{"compound": "trigonal Al₃Ru₆Ta₂Ti", "space_group": "P3̄m1", "system": "neutral point defect V_{Ta}, 36-atom cell", "method": "GGA-PBEsol", "density of states within about 0.4 eV of the Fermi level [states/eV per atom]": 0.654}
{"compound": "hexagonal Mo₂P₃", "space_group": "P6̄m2", "system": "point defect Se_{P} (6-fold site), 1 in 21", "method": "r2SCAN+D3(BJ)", "substitution energy [eV]": 1.7}
{"compound": "monoclinic In₂Ti₅", "space_group": "C2/m", "system": "point defect Cd_{In}, 1 in 8", "method": "MACE-MPA-0 (machine-learned potential)", "substitution energy [eV]": 0.6}
{"compound": "orthorhombic Ba₂O₇SrTi₂", "space_group": "Cmmm", "method": "GGA-PBEsol", "calculated band gap [eV]": 1.9}
{"compound": "monoclinic Ba₄NiO₈Sb", "space_group": "P2/m", "system": "point defect Sr_{Ba} (site 2 of 2), 1 in 8", "method": "HSE06 hybrid DFT", "remark": "doubtful: it includes the strain energy of another functional's geometry", "substitution energy [eV]": -0.1}
{"compound": "tetragonal Cl₂Cs₂F₂Pb (100)", "space_group": "I4/mmm", "system": "9.7 Å film", "method": "GGA-PBEsol", "calculated band gap [eV]": 3.8}
{"compound": "Hf3NbCN2", "space_group": "I4mm", "system": "O substituting for C, 1 in 5", "method": "HSE06 hybrid DFT", "density of states within about 0.4 eV of the Fermi level [states/eV per atom]": 0.336}
{"compound": "hexagonal C₂Sc₄SeSn", "space_group": "P6̄m2", "system": "neutral point defect V_{Sc} (site 1 of 2), 32-atom cell", "method": "GGA-PBEsol", "density of states within about 0.4 eV of the Fermi level [states/eV per atom]": 0.398}
{"compound": "rhombohedral O₃SiZn (112̄0)", "space_group": "R3m", "system": "9.4 Å film", "method": "rigid-ion Morse (force field)", "surface energy [J/m2]": 0.3}
{"compound": "orthorhombic ordered W₀.₇₅Mo₀.₂₅C (100)", "space_group": "Imm2", "system": "4.3 Å film", "method": "WC", "work function [eV]": 4.2}
{"compound": "trigonal BaMg₂O₈P₂", "space_group": "P3̄", "method": "r2SCAN meta-GGA", "volume [Å³/atom]": 15}
{"compound": "palmierite-type Ba3Nb2O8", "space_group": "R-3m", "system": "S substituting for O (5-fold site), 3.12% S", "method": "HSE06 hybrid DFT", "lattice constant a [Å]": 6.207, "lattice constant c [Å]": 21.15, "mean distance from the doped site to its nearest neighbour [Å]": 2.301, "change in volume per atom [%]": 2.283}
{"compound": "cubic RuV₃", "space_group": "Fm3̄m", "system": "neutral point defect Vac_{V} (next to 4 Ru and 4 V), 32-atom cell", "method": "MS0", "density of states within about 0.4 eV of the Fermi level [states/eV per atom]": 0.806}
{"compound": "tetragonal Cu₃Pt₄ (100)", "space_group": "I4/mmm", "system": "5.4 Å film", "method": "r2SCAN meta-GGA", "surface energy [J/m2]": 1.8}
{"compound": "monoclinic CuLaN₄Zr₂", "space_group": "P2₁/m", "system": "point defect Pb_{Cu}, 1 in 4", "method": "r2SCAN meta-GGA", "remark": "doubtful: a label or description may not fit the structure that was computed", "mean distance from the doped site to its 4 nearest neighbours [Å]": 2.490}
{"compound": "trigonal C₃N₃NbTi₅", "space_group": "P3m1", "system": "point defect P_{N} (site 3 of 3), 1 in 12", "method": "SevenNet-l3i5 (machine-learned potential)", "substitution energy [eV]": 2.3}
{"compound": "orthorhombic ordered TaMo₀.₅W₀.₅S₄", "space_group": "Pmm2", "method": "optPBE-vdW", "volume [Å³/atom]": 20}
{"compound": "Rh4Co6NiRu", "space_group": "P-1", "method": "r2SCAN meta-GGA", "density of states within about 0.4 eV of the Fermi level [states/eV per atom]": 1.016, "spin polarisation near the Fermi level [%]": -42.08, "largest spin moment on one atom [μB]": 2.106}
{"compound": "Pt3B2", "space_group": "R-3c", "method": "HSE06 hybrid DFT", "density of states within about 0.2 eV of the Fermi level [states/eV per atom]": 0.105}
{"compound": "tetragonal Cu₃NiPt₂ (001)", "space_group": "I4₁/amd", "system": "5.5 Å film", "method": "r2SCAN+rVV10", "spin polarisation near the Fermi level [%]": -52.21, "largest spin moment on one atom [μB]": 0.882}
{"compound": "AlCNb₂ MAX phase", "system": "point defect Lu_{Nb}, 1 in 16", "method": "r2SCAN meta-GGA", "lattice constant a [Å]": 3.119, "lattice constant c [Å]": 14.03, "mean distance from the doped site to its 3 nearest neighbours [Å]": 2.311, "change in volume per atom [%]": 1.479}
{"compound": "Cu8Sb", "system": "(110) film, about 11 Å thick", "method": "HSE06 hybrid DFT", "density of states within about 0.2 eV of the Fermi level [states/eV per atom]": 0.231}
{"compound": "tetragonal Fe₈Pt (100)", "space_group": "I4/mmm", "system": "4.3 Å film", "method": "r2SCAN+SOC", "work function [eV]": 3.8}
{"compound": "orthorhombic O₃PbZr", "space_group": "Imma", "system": "neutral point defect Pb_{Zr}, 30-atom cell", "method": "HISS", "calculated widest gap near the Fermi level [eV]": 3.666, "calculated gap between filled and empty levels [eV]": 3.666}